{"formula": "uranium iron silicide U₃Fe₂Si₇", "sg": "Cmmm, No. 65", "xc": "r²SCAN", "heat of formation [eV atom⁻¹]": -0.43}